Computed values

Formula	Symmetry	Case	Functional	Remark	Result
B-Nb2O5	C2/c	S on O's site, on the 8f site with 2 Nb neighbours at a mean 1.94 Å	r2SCAN with HSE06 band edges	an unsure finite-size correction; the host's gap is unsure	transition level (6+/4+) above Ev 2.39 eV; transition level (6+/4+) below Ec 1.67 eV
Cl on N's site in free-standing monolayer ZrNCl (β)	-	-	dielectric-dependent range-separated hybrid r2SCAN	depends on the cell's size; the same atoms are lower as another defect; such values missed their lab check	donor level (1+/0) above Ev 2.96 eV; donor level (1+/0) below Ec 0.92 eV; absolute (+1/0) transition level (vacuum level = 0) -5.01 eV
2H-MoS₂	P6₃/mmc	N replacing S	r2SCAN+rVV10 with HSE06 band edges	may be too deep; only probably shallow; this method missed its lab check	acceptor level (0/1-) above Ev 0.14 eV; acceptor level (0/1-) below Ec 1.33 eV
monoclinic ZrO2	P21/c	P on Zr's site	DD-RSH-CAM	this method missed its lab check	transition level (1+/1-) above Ev 4.04 eV; transition level (1+/1-) below Ec 2.25 eV
monoclinic HfO₂	P2₁/c	Li replacing Hf, total magnetic moment 1 μB for q = -2 and 0 μB for q = -3	DD-r2SCAN	one charge is never the lowest (negative U)	triple acceptor level (2-/3-) above Ev 1.92 eV; triple acceptor level (2-/3-) below Ec 4.66 eV
HfZrO4	Cmmm	Cr on Hf's site	HSE06 hybrid DFT	less sure for a partly filled d or f shell; the host's gap may be too narrow; this method missed its lab check	double donor level (2+/1+) above Ev 0.45 eV; double donor level (2+/1+) below Ec 4.86 eV; donor level (1+/0) above Ev 0.72 eV; donor level (1+/0) below Ec 4.60 eV; acceptor level (0/1-) above Ev 1.23 eV; acceptor level (0/1-) below Ec 4.09 eV
N_O defect in a free-standing BiOCl monolayer	-	-	HSE06 hybrid DFT	one charge is never the lowest in HSE06 (negative U); such values missed their lab check	acceptor level (0/1-) above Ev 0.74 eV; acceptor level (0/1-) below Ec 3.03 eV; absolute (0/-1) transition level (vacuum level = 0) -7.44 eV
trigonal Te	-	substitutional B atom	DD-RSH-CAM	an unsure finite-size correction; spin-orbit coupling matters here, and is left out; a charge may not be stable; this method missed its lab check	transition level (1-/3-) above Ev 0.28 eV; transition level (1-/3-) below Ec 0.16 eV
monoclinic As2Se3	P21/c	Mg on As's site, on the 4e site with 3 Se neighbours at a mean 2.42 Å	G0W0@r2SCAN + r2SCAN+rVV10 relaxation energies	a charge may not be stable; not converged with the cell's size; not checked against measurements	transition level (3+/1+) above Ev 0.14 eV
nitrogen-on-oxygen substitutional defect in InGaZnO₄ (amorphous)	-	O site originally coordinated by three In (2.06, 2.21, 2.24 Å) and one Zn (2.16 Å)	HSE06 hybrid DFT	a learned potential made the glass; not checked against measurements, and a related check on crystals missed; one site in one model; includes a lasting rearrangement of the glass	transition level (1+/1-) above Ev 1.24 eV
Sn on Se's site in free-standing monolayer 2H-WSe2	-	-	r2SCAN+rVV10 + SOC	such values missed their lab check	double acceptor level (1-/2-) above Ev 1.78 eV; double acceptor level (1-/2-) below Ec -0.37 eV; absolute (-1/-2) transition level (vacuum level = 0) -3.31 eV
substitutional C on the S site in freestanding 1T-ZrS₂ monolayer	-	-	rev-vdW-DF2	the same atoms are lower as another defect; one charge is never the lowest in HSE06 (negative U); such values missed their lab check	donor level (1+/0) above Ev 0.29 eV; donor level (1+/0) below Ec 0.84 eV; absolute (+1/0) transition level (vacuum level = 0) -6.30 eV; acceptor level (0/1-) above Ev 0.96 eV; acceptor level (0/1-) below Ec 0.17 eV; absolute (0/-1) transition level (vacuum level = 0) -5.63 eV